compound & system & functional & remark & result \\
\hline
pristine p(2×2)-reconstructed Ge(100) with buckled dimers & surface Ge atom (bonded to 3 Ge, and to Al of the adsorbate; 0.2 Å below the adsorbate-free surface's top heavy atom) beside intact adsorbed AlEt3, adsorbate coverage of 0.78 per nm² & HSE06 ΔSCF on r2SCAN+rVV10 geometries & its lab check passed, but had no case like this; a 3p hole stands in for the 3d one; at best metastable, as a reacted form is lower & core-level Ge 3d5/2 binding energy (from the vacuum level of the adsorbate-free surface, calibrated to one measured line) 33.46 eV; core-level Ge 3d5/2 binding-energy shift (relative to the substrate's own line) -0.36 eV \\
(100)-oriented Si$_{0.5}$Ge$_{0.5}$ with a bare surface (tilted dimers, p(2×2) superstructure) & surface Ge atom (bonded to 2 Ge and Si, and to W of the adsorbate; 0.5 Å below the adsorbate-free surface's top heavy atom) beside reacted WF6 (split into F5W (on Ge and Si) and F (on Si)), adsorbate coverage of 0.82 per nm² & r2SCAN ΔSCF on r2SCAN+rVV10 geometries & its lab check passed, but had no case like this; one random arrangement of the alloy; a 3p hole stands in for the 3d one; other products may be lower; less sure, as electrons probably drifted into a level that the hole pulls down & core-level Ge 3d5/2 binding energy (from the vacuum level of the adsorbate-free surface, calibrated to one measured line) 34.08 eV; core-level Ge 3d5/2 binding-energy shift (relative to the substrate's own line) 0.16 eV; final-state (screening) part of the Ge 3d5/2 shift (relative to the substrate's own line) -0.10 eV \\